Computed values

We ran OFR2 on rhombohedral ordered Zr0.5Ti0.5NiSi in R3m, rhombohedral and found that its enthalpy of formation is -0.82 eV/atom.
When BaCdZnBi2 in Cmc21 is calculated with mTASK, the N(E) within ~0.2 eV of EF is 0.140 states/eV per atom.
When CS2 in P42/mnm (at 4 GPa) is calculated with HSE06+BSE, the binding energy of the lowest Q = 0 exciton is 1.086 eV and the EX (lowest bright state) is 2.242 eV.
We ran PBEsol+DMFT on orthorhombic ordered W0.5Mo0.5IrCo2 in Amm2, orthorhombic (biaxially strained by -1% in the (001) plane) and found that its largest lasting magnetic moment of any d shell in the paramagnetic regime is 0.302 μB, its max. instantaneous d moment is 1.759 μB and its effective mass enhancement is 1.452.
When Co4Mn3Fe in Im-3m is calculated with r²SCAN, the N(E) within ~0.2 eV of EF is 0.651 states/eV per atom, the spin polarization near the Fermi level is 65.28 %, the polycrystalline shear modulus in the Voigt-Reuss-Hill approximation is 118.5 GPa, the polycrystalline Young's modulus (Hill) is 298.5 GPa, the elastic stiffness coefficient c11 is 326.3 GPa and the elastic stiffness coefficient c12 is 146.9 GPa.
We ran evGW0@r2SCAN on Li2SnF6 in P321 (+2% biaxial strain in the (10-10) plane, other dimensions held) and found that its calculated bandgap energy is 10.68 eV.
We ran GGA-PBEsol on Cs2RbRuF6 in I4/m and found that its total magnetic moment per atom is 0.10 μ_B/atom.
We ran HSE06 on hexagonal Ag2B in P63/mmc, hexagonal and found that its wavenumber of the lowest-lying optical phonon at the Brillouin zone centre (negative if imaginary) is 55.25 cm⁻¹.
We ran GGA-PBEsol on Ti2TaMoCu2 in P4mm and found that its unit cell dimension a is 3.151 Å, its c-axis length is 8.846 Å, its density is 9.450 g/cm^3 and its mean NN distance is 2.633 Å.
When orthorhombic CuSnZn2O4 in Pmm2, orthorhombic is calculated with GGA-PBEsol, the mean atomic volume is 13.7 Å³ per atom.
When tetragonal TiCoNi in I4mm, tetragonal (at p = 7.5 GPa) is calculated with r²SCAN, the N(E) within ~0.2 eV of EF is 0.700 states/eV per atom, the Fermi-surface average of vF is 2.134 10⁵ m/s, the spin polarization near the Fermi level is -5.45 % and the maximum site-projected spin moment is 1.429 μB.
We ran SCAN+rVV10 on orthorhombic Zr2BAs in Cmcm, orthorhombic and found that its calculated bandgap energy is 0.00 eV.
When orthorhombic TaRh in Pmma, orthorhombic is calculated with optB88-vdW (remark: doubtful: it includes the strain energy of another functional's geometry), the enthalpy of formation is -0.47 eV/atom.
We ran HSE06 on Pb7SnSe8 in Fm-3m (+0.5% biaxial strain in the (001) plane) and found that its mean atomic volume is 29.4 Å³ per atom.
When triclinic Th2NAsO in P1, triclinic is calculated with HSE06, the calculated bandgap energy is 1.32 eV.
We ran GGA-PBEsol on monoclinic Co4PdPt3 in Cm, monoclinic and found that its mean atomic volume is 12.9 Å³ per atom.
When Mn3Si in Pm-3m (on the lattice of Mn3Ge) is calculated with r²SCAN, the bulk modulus is 99 GPa.
We ran BEEF-vdW on orthorhombic OsCl4 in Cmmm, orthorhombic (biaxially strained by +2% in the (001) plane) and found that its maximum site-projected spin moment is 1.364 μB, its strain-induced change in total energy is 0.755 meV atom⁻¹ and its mean in-plane stress σ∥ (positive = tensile) is 0.455 GPa.
When orthorhombic TiCo2B4 in Immm, orthorhombic is calculated with GGA-PBEsol, the mean atomic volume is 8.0 Å³ per atom.
We ran HSE06 on ilmenite-type LiNbO3 and found that its conduction-band effective mass is 2.15 mₑ.
When monoclinic Ir7Ga3 in C2/m, monoclinic is calculated with HSE06, the mean atomic volume is 14.2 Å³ per atom.
When AgCNSe in Pnnm (+2.4% biaxial strain in the (010) plane) is calculated with WC, the calculated bandgap energy is 2.07 eV.
We ran HSE06 on monoclinic SrLaAgSe3 in C2/m, monoclinic (biaxially strained by -0.75% in the (010) plane) and found that its mean atomic volume is 27.9 Å³ per atom.
We ran PET-OMAD-S (machine-learned potential) on tetragonal PdPtAuZn in I4/mmm, tetragonal and found that its bulk modulus is 182 GPa.